With PBEsol, we obtain for CuNi5Ag6Al4 in #42 a longitudinal speed of sound in a polycrystal of 4.963 km/s, a transverse speed of sound in a polycrystal of 2.284 km/s and an elastic Debye temperature of 320.5 K.